First-principles data

Q: What does r2SCAN-L give for Li2PbPH (Cmcm, no. 63) (remark: doubtful: it includes the strain energy of another functional's geometry)?
A: The ΔEf is -0.30 eV/atom.

Q: What does LAK give for silver aluminum indium selenide (Ag2AlInSe4) (Pm, no. 6) (SL with (m, n) = (1, 1))?
A: The average DOS within approximately ±0.4 eV of the Fermi level is 0.042 states/eV per atom.

Q: What does PET-OMAD-S (machine-learned potential) give for BaSrMgZnSi2 (Pm) (2 + 2 superlattice)?
A: The GH is 26.39 GPa, the Young's modulus (Voigt–Reuss–Hill average) is 64.86 GPa, the Voigt-Reuss-Hill Poisson ratio ν_VRH is 0.229, the longitudinal wave speed cL in a polycrystal is 4.264 km/s, the isotropic aggregate VS is 2.529 km/s and the θD from the mean sound velocity is 285.7 K.

Q: What does r²SCAN give for BaSrPb4 (P21/m) (2 + 2 superlattice)?
A: The atomic volume is 36.5 Å³/atom.